{"compound": "ordered In0.5Ga0.5S", "space_group": "P-6m2", "method": "PBE+D3(BJ)", "calculated band gap [eV]": 1.0}